Compound & Space group & Case & Method & Remark & Result \\
\hline
rhombohedral Zn2SnHfO6 & R3 & - & r²SCAN & - & density ρ 7.632 g/cc; avg. NN distance r$_{NN}$ 2.002 Å; a-axis lattice constant 5.275 Å; c 14.19 Å; mean distance between the hafnium site and the 6 closest atoms 2.081 Å \\
InCo$_2$MnN & P4/mmm & uniaxial strain ∥ [001]: -0.8% & HSE & - & calculated energy band gap 0.0 eV \\
Al$_7$P$_2$As$_3$N$_2$ & R3m & - & r²SCAN & - & mean atomic volume 18 Å3/atom \\
PtRuTa$_2$ & Cmmm & - & MACE-MPA-0 (machine-learned potential) & doubtful & mean atomic volume 16 Å3/atom \\
PbZrPI & R3m & - & MACE-MPA-0 (machine-learned potential) & doubtful: it relaxed to a cell whose proportions differ from the given one's by over 8% & min. optical phonon freq. at Γ (imag. as negative) 58.17 cm-1 \\
Cs$_2$H$_2$Te & C2/c & +2% equibiaxial strain in (010) & MS-PBEl & - & strain energy per atom 0.996 meV/atom; average in-plane stress (tensile positive) 0.228 GPa \\
PbCoMn$_2$ & F$\bar{4}$3m & same cell size and shape as Mn$_2$CoGe & rev-vdW-DF2+SOC & doubtful & electronic density of states near the Fermi level (within about 0.2 eV) 1.199 states/eV per atom; maximum site-projected spin moment 2.960 Bohr magnetons; maximum on-site orbital magnetic moment (absolute value) 0.085 Bohr magnetons \\
NbFeLaBaO$_6$ & I$\bar{4}$ & - & HSE & - & net spin moment 0.4 μ_B/atom \\
ZrCdSi$_2$O$_7$ & C2 & - & r²SCAN & - & calculated smallest direct gap 4.447 eV \\
Sn$_3$ZnBa & I4mm & - & HSE & - & electronic density of states near the Fermi level (within about 0.2 eV) 0.300 states/eV per atom \\
DyCu2Ga2 & I4/mmm & - & r²SCAN & doubtful: it includes the strain energy of another functional's geometry & formation enthalpy -0.4 eV atom⁻¹ \\
In$_2$Co$_3$Pd$_2$ & C2/m & - & GGA-PBEsol & - & calculated energy band gap 0.0 eV \\